Computed values

A neutral Y atom on In's site in clean InN(0001)-(2×2) surface with In adatoms (1.30 nm² surface cell) was studied in rev-vdW-DF2//r2SCAN+rVV10 (remark: r2SCAN+rVV10 missed its lab check; its electronic state is in doubt), where its 5th-layer-to-adatom segregation energy (negative if favourable) equals 3.26 eV, its adatom-bearing-site surface segregation energy relative to the fifth atomic layer (negative if favorable) equals 0.17 eV, its ΔE(5 → 1, threefold site) for segregation between atomic layers (negative if favourable) equals -0.11 eV and its total-energy difference E3 − E5 for segregation from the fifth to the third atomic layer equals -0.15 eV.